Calculated properties

According to DFT (r2SCAN), Fe2NiAl in Immm has a spectral extent of optical hyperbolicity of 0.00 eV and a mean ε2 over 800–2500 nm (interband only, no Drude term) of 29. At the r2SCAN+rVV10 level, Tl₄CdI₆ in P4/mnc shows an effective mass of electrons in the (001) plane of 0.41 m_0 and a conduction-band effective mass along c of 0.28 m_0. At the DFT (r2SCAN) level, LaAu₂Zn in Cmcm shows a DOS at the Fermi level of 0.67 per eV per atom. According to DFT (r2SCAN), Ba₂SrTi₃O₉ in Cmm2 has a modulus of the strontium nuclear quadrupole coupling e²Qq/h of 7.68 MHz and a highest ν_NQR(Sr) of 1.23 MHz.